{"formula": "ordered Sn0.25Ge0.75Se0.75Te0.25", "sg": "#8", "xc": "rSCAN", "remark": "doubtful", "hole mass (harmonic mean over directions) [m_e]": 0.245}
{"formula": "BeAg2SnTe2S2", "sg": "#5", "xc": "PBEsol", "hole mass (harmonic mean over directions) [m_e]": 0.153, "energy of mixing from BeAg2SnS4 and BeAg2SnTe4 in the I-4 structure [meV/atom]": 33.40}
{"formula": "Ga5BN6", "sg": "P-62m", "xc": "mTASK", "hole mass (harmonic mean over directions) [m_e]": 1.940}
{"formula": "AgSbHF5", "sg": "#107", "xc": "HLE17", "remark": "doubtful", "hole mass (harmonic mean over directions) [m_e]": 1.727}
{"formula": "Sr3Al2O6", "sg": "I4/mmm", "xc": "PBEsol+D3(BJ)", "hole mass (harmonic mean over directions) [m_e]": 1.055}
{"formula": "Hf2ZrSnO8", "sg": "#111", "xc": "AM05", "remark": "doubtful", "hole mass (harmonic mean over directions) [m_e]": 1.750}
{"formula": "ordered In0.25Al0.75As0.25Sb0.75", "sg": "#8", "xc": "LDA", "hole mass (harmonic mean over directions) [m_e]": 0.121}
{"formula": "RbInSe2", "sg": "C2/m", "xc": "r2SCAN", "remark": "doubtful", "hole mass (harmonic mean over directions) [m_e]": 0.582}
{"formula": "ordered Ba0.25Sr0.5Ca0.25O", "sg": "#123", "xc": "r2SCAN", "remark": "doubtful: two programs disagree under PBEsol", "hole mass (harmonic mean over directions) [m_e]": 0.853, "energy of mixing from Sr3CaO4 and Ba3CaO4 in the Pm-3m structure [meV/atom]": 34.34}
{"formula": "Mg3SnSTeSe2", "sg": "#8", "xc": "OFR2", "hole mass (harmonic mean over directions) [m_e]": 0.441, "median energy of the optical transitions [eV]": 3.965}
{"formula": "ordered Ba1.5Sr0.5SnO4", "sg": "#38", "xc": "PBEsol+D3", "remark": "doubtful", "hole mass (harmonic mean over directions) [m_e]": 1.373}
{"formula": "PtTeCl2", "sg": "#2", "xc": "GLLB-SC", "remark": "doubtful", "hole mass (harmonic mean over directions) [m_e]": 1.278}
{"formula": "InSiS3", "sg": "#162", "xc": "r²SCAN+D3(BJ)", "hole mass (harmonic mean over directions) [m_e]": 1.630, "shear modulus (Hill average) [GPa]": 20.44, "Young's modulus (Hill average) [GPa]": 51.71, "elastic constant C11 [GPa]": 130.7, "elastic constant C12 [GPa]": 39.82, "elastic constant C13 [GPa]": 8.33}
{"formula": "Ba2Ca2Ag4TeS3F4", "sg": "#107", "xc": "PBEsol+D3(BJ)", "hole mass (harmonic mean over directions) [m_e]": 0.642}
{"formula": "CaGeSeO6", "sg": "P312", "xc": "HSE06", "remark": "doubtful", "hole mass (harmonic mean over directions) [m_e]": 5.187}
{"formula": "Lu2SnTe", "sg": "#122", "xc": "PBEsol", "remark": "doubtful: the gap is so narrow that the bands may be inverted", "hole mass (harmonic mean over directions) [m_e]": 0.373}
{"formula": "ordered Cu2CdSiTe2.5S1.5", "sg": "#1", "xc": "r2SCAN", "remark": "doubtful", "hole mass (harmonic mean over directions) [m_e]": 0.370}
{"formula": "Ga2AlAs3", "sg": "#157", "xc": "r2SCAN", "hole mass (harmonic mean over directions) [m_e]": 0.198}
{"formula": "ZnAlSbTe", "sg": "#160", "xc": "PBEsol", "hole mass (harmonic mean over directions) [m_e]": 0.187, "shear modulus (Hill average) [GPa]": 26.24, "Young's modulus (Hill average) [GPa]": 67.25, "elastic constant C11 [GPa]": 91.05, "elastic constant C12 [GPa]": 33.90}
{"formula": "Sc2BiSbO8", "sg": "#65", "xc": "PBEsol", "hole mass (harmonic mean over directions) [m_e]": 1.636, "shear modulus (Hill average) [GPa]": 82.26, "Young's modulus (Hill average) [GPa]": 212.7, "Poisson's ratio (Hill average)": 0.293, "longitudinal speed of sound in a polycrystal [km/s]": 6.758}
{"formula": "ordered Ba0.5Ca1.5ZnNSb", "sg": "#6", "xc": "r2SCAN", "hole mass (harmonic mean over directions) [m_e]": 0.221, "energy of mixing from Ca2ZnNSb and Ba2ZnNSb in the P21/m structure [meV/atom]": 12.02}
{"formula": "Rb3K2CuAs2", "sg": "#166", "xc": "r2SCAN", "remark": "doubtful", "hole mass (harmonic mean over directions) [m_e]": 1.408}
{"formula": "KAuBr3", "sg": "#12", "xc": "r²SCAN+SOC", "remark": "doubtful", "hole mass (harmonic mean over directions) [m_e]": 0.677}
{"formula": "Al2GeO5", "sg": "Pnnm", "xc": "PBEsol", "hole mass (harmonic mean over directions) [m_e]": 2.743, "median energy of the optical transitions [eV]": 11.36}